Computed values

Compound & Case & Method & Remark & Result \\
\hline
F/TiN(100) with 11.2 F atoms nm⁻² adsorbed on the originally clean surface & 0.71 nm² supercell & rev-vdW-DF2//r2SCAN+rVV10 & the slab may be too thin & work function Φ 7.32 eV; shift in work function (ΔΦ) caused by the surface modification 4.14 eV \\
reaction Sc(Cp)* → Sc* + (Cp)* on Al/Sc-terminated Al3Sc(111) & - & optB88-vdW//rev-vdW-DF2 & the same calculation in rev-vdW-DF2 missed its lab check; a much lower path may exist; DFT didn't follow the whole path & E_a from the adsorbed reactant 1.84 eV \\